Calculated properties

crystal	space group	functional	B0 [GPa]
tetragonal CoIn₈Sc₂	P4/mmm	r²SCAN	74
trigonal IrLaO₆Pd	P3̄1c	r²SCAN	147